Ca8Sn2Te9 [R-3m] by r2SCANh -> cell volume per atom 34 A^3/atom
Cu2PaRbS4 [C2/m, no. 12] by r2SCAN -> cell volume per atom 24 A^3/atom